DFT results

the reaction Ni(acac)* + H* → Ni* + Hacac* on Ni/Si-terminated NiSi(010) (axes b < a < c) (Hacac: acetylacetone (enol), acac: acetylacetonate) was studied in r²SCAN+rVV10//rev-vdW-DF2 (remark: the same calculation in rev-vdW-DF2 missed its lab check; the saddle is only one stage's, and another may be higher; DFT didn't follow the whole path), where its Ea relative to separately adsorbed reactants equals 1.51 eV.

the reaction Zr(C2H5)I3* + H* → ZrI3* + C2H6* on Al-terminated D023-ZrAl3(110) was studied in RPBE//rev-vdW-DF2, where its Ea relative to separately adsorbed reactants equals 0.58 eV.

Within RPBE//rev-vdW-DF2, the reaction Rh(C2H4)2(acac)* + H* → Rh(C2H4)2* + Hacac* on Rh(100) (Hacac: acetylacetone (enol), acac: acetylacetonate) (remark: the saddle is only one stage's, and another may be higher; DFT didn't follow the whole path) is found to have an Ea relative to separately adsorbed reactants of 0.90 eV.

Within r²SCAN+rVV10//rev-vdW-DF2, the reaction Me-amd* + CH3CH2OH* → HMe-amd* + CH3CH2O* on Co(0001) (HMe-amd: N,N'-dimethylacetamidine, Me-amd: N,N'-dimethylacetamidinate) (remark: the same calculation in rev-vdW-DF2 missed its lab check) is found to have an Ea relative to separately adsorbed reactants of 0.15 eV.

Within RPBE//rev-vdW-DF2, Al(C2H5)3* + CuCl* → Al(C2H5)3Cl* + Cu* over the Al/Cu-terminated (101) face of theta-CuAl2 (remark: the path's real top is probably higher; only an estimate, as no saddle converged) is found to have an Ea relative to separately adsorbed reactants of 0.87 eV.

Within RPBE//rev-vdW-DF2, the reaction MoNF5* + H* → MoNF4* + HF* on Mo/N-terminated β-Mo2N(001) (remark: the program warned about an electronic state; the path's real top is probably higher; only an estimate, as no saddle converged) is found to have an Ea relative to separately adsorbed reactants of 1.26 eV.

the reaction Al(CH3)2* + Ti(CH3)Cl3* → Al(CH3)2Cl* + Ti(CH3)Cl2* on Al-terminated Al3Ti(110) was studied in RPBE//rev-vdW-DF2 (remark: further bonds break past the saddle), where its Ea relative to separately adsorbed reactants equals 0.56 eV.

the reaction cyclo[C(CH2)CHCHCHCH]* + O* → cyclo[C(CH)CHCHCHCH]* + OH* on Ir(100) was studied in optB88-vdW//rev-vdW-DF2 (remark: the same calculation in rev-vdW-DF2 missed its lab check), where its Ea relative to separately adsorbed reactants equals 1.32 eV.

the reaction Ni(tmeda)Cl* + AlH3Cl* → NiH(tmeda)Cl* + AlH2Cl* on Al-terminated NiAl(100) (tmeda: tetramethylethylenediamine) was studied in optB88-vdW//rev-vdW-DF2 (remark: the same calculation in rev-vdW-DF2 missed its lab check), where its Ea relative to separately adsorbed reactants equals 0.12 eV.

the reaction RhH(PF3)2* + H* → Rh(PF3)2* + H2* on Al/Rh-terminated RhAl(110) was studied in rev-vdW-DF2 (remark: this method missed its lab check; only an estimate, as no saddle converged), where its Ea relative to separately adsorbed reactants equals 0.34 eV.

Within RPBE//rev-vdW-DF2, the SiH4* + I* → SiH3* + HI* step on the (110) facet of tetragonal-phase MoSi2 with Mo/Si termination is found to have an Ea relative to separately adsorbed reactants of 1.52 eV.

the reaction Mo(C6H6)(CO)3* + O* → Mo(CO)3* + cyclo[CH(O)CHCHCHCHCH]* on Mo(110) precovered with 9.1 O per nm² (1.75 nm² cell) was studied in rev-vdW-DF2 (remark: this method missed its lab check on clean surfaces' barriers; the path's real top is probably higher; only an estimate, as no saddle converged), where its Ea relative to separately adsorbed reactants equals 4.39 eV.

Within optB88-vdW//rev-vdW-DF2, the reaction Sc(N(CH3)2)3* + H* → Sc(N(CH3)2)2* + HN(CH3)2* on Al/Sc-terminated Al3Sc(111) precovered with 10.3 H per nm² (slab area 2.03 × 10⁻¹⁴ cm² per cell) (remark: the same calculation in rev-vdW-DF2 missed its lab check on clean surfaces' barriers; the surface itself rearranges; the barrier may be too low, as DFT didn't follow the whole path; DFT didn't follow the whole path) is found to have an Ea relative to separately adsorbed reactants of 0.98 eV.

the reaction NH3* + I* → NH2* + HI* on Si-terminated HfSi(210) (axes b < c < a) was studied in rev-vdW-DF2 (remark: this method missed its lab check; a lower minimum lies just before the saddle), where its Ea relative to separately adsorbed reactants equals 1.74 eV.

the reaction MoI4* + H* → MoI3* + HI* on Si-terminated Mo3Si(110) precovered with 14.8 H per nm² (1.35 nm² cell) was studied in rev-vdW-DF2 (remark: this method missed its lab check on clean surfaces' barriers; the layer rearranges into a higher form than its reference, and a lower one may exist; an adsorbed state may be short-lived; the barrier may be far too high, as the path may not begin at the reactant's lowest pose; only an estimate, as no saddle converged), where its Ea relative to separately adsorbed reactants equals 2.59 eV.

Within r²SCAN+rVV10//rev-vdW-DF2, the reaction Rh(CH2CHCH2)(CO)2* + H* → Rh(CO)2* + CH3CHCH2* on Si-terminated MnP-type RhSi(011) (axes b < a < c) precovered with 12.6 H per nm² (slab area 1.58 × 10⁻¹⁴ cm² per cell) (remark: the same calculation in rev-vdW-DF2 missed its lab check on clean surfaces' barriers; the layer rearranges into a higher form than its reference, and a lower one may exist; the barrier may be too low, as DFT didn't follow the whole path; DFT didn't follow the whole path) is found to have an Ea relative to separately adsorbed reactants of 1.15 eV.

the reaction Hf(N(CH3)2)3Cp(NH)* + H* → Hf(N(CH3)2)2Cp(NH)* + HN(CH3)2* on Hf/N-terminated HfN(100) was studied in r²SCAN+rVV10//rev-vdW-DF2 (remark: the same calculation in rev-vdW-DF2 missed its lab check; a much lower path may exist; only an estimate, as no saddle converged), where its Ea relative to separately adsorbed reactants equals 2.06 eV.

the reaction Ru(PhEt)(chd)* + O* → Ru(cyclo[C(CH2CH2)CHCHCHCHCH])(chd)* + OH* on Ru(10-15) precovered with 5.9 O per nm² (1.69 nm² cell, PhEt: ethylbenzene, chd: 1,3-cyclohexadiene) was studied in RPBE//rev-vdW-DF2 (remark: a bond is so stretched that an adsorbate may be little more than its pieces; the layer rearranges into a higher form than its reference, and a lower one may exist; the barrier may be far too high, as the path may not begin at the reactant's lowest pose; the search may have missed a lower arrangement of the layer), where its Ea relative to separately adsorbed reactants equals 2.86 eV.

the reaction H2O* + O* → 2 OH* on Si-terminated TaSi2(10-12) precovered with 11.8 O per nm² (slab area 1.53 × 10⁻¹⁴ cm² per cell) was studied in optB88-vdW//rev-vdW-DF2 (remark: the same calculation in rev-vdW-DF2 missed its lab check on clean surfaces' barriers; the surface itself rearranges; the layer rearranges into a lower form than its reference; the layer has a lower arrangement that the search missed; the barrier may be too low, as DFT didn't follow the whole path), where its Ea relative to separately adsorbed reactants equals 0.43 eV and its reverse activation barrier from the separately adsorbed products equals 2.59 eV.

H transfer from H2O2* to hfac* to form Hhfac* and OOH* on the Cu(111) surface (Hhfac: hexafluoroacetylacetone (enol), hfac: hexafluoroacetylacetonate) was studied in rev-vdW-DF2 (remark: this method missed its lab check; a lower minimum lies just before the saddle; the top lies below the separated reactants or products), where its Ea relative to separately adsorbed reactants equals -0.02 eV.

the reaction Ti(N(CH3)2)3(Cp)* + H* → Ti(N(CH3)2)2(Cp)* + HN(CH3)2* on Si/Ti-terminated C54-TiSi2(131) (axes a < b < c) was studied in RPBE//rev-vdW-DF2 (remark: an adsorbate's ring lies on the surface, and has nearly left its metal; only an estimate, as no saddle converged), where its Ea relative to separately adsorbed reactants equals 1.22 eV.

the elementary step Ru(CH3CH(CH2)CH3)Cl(CO)3* + H* → RuCl(CO)3* + CH3CH(CH3)CH3* over RuAl(110) with mixed Al/Ru termination was studied in optB88-vdW//rev-vdW-DF2 (remark: the same calculation in rev-vdW-DF2 missed its lab check; a ligand is bound by another atom than usual; a much lower path may exist), where its Ea relative to separately adsorbed reactants equals 1.57 eV.

Within r²SCAN+rVV10//rev-vdW-DF2, the reaction H2O* + O* → 2 OH* on Ru/Si-terminated CsCl-type RuSi(110) precovered with 14.4 Si per nm² (0.97 nm² cell) (remark: the same calculation in rev-vdW-DF2 missed its lab check on clean surfaces' barriers; the surface itself rearranges) is found to have an Ea relative to separately adsorbed reactants of 0.52 eV.

the reaction Sc(MeCp)3* + H* → Sc(MeCp)2* + MeCpH* on Sc/Si-terminated ScSi(010) (axes c < a < b) (MeCpH: 1-methylcyclopentadiene) was studied in RPBE//rev-vdW-DF2 (remark: an adsorbed state has a lower form, perhaps behind a barrier; the saddle is only one stage's, and another may be higher; DFT didn't follow the whole path), where its Ea relative to separately adsorbed reactants equals 1.15 eV.

the reaction Pt(MeCp)(CH3)3* + O* → Pt(CH3)3* + cyclo[C(CH3)(O)CHCHCHCH]* on Pt(111) was studied in RPBE//rev-vdW-DF2 (remark: only an estimate, as no saddle converged), where its Ea relative to separately adsorbed reactants equals 0.84 eV.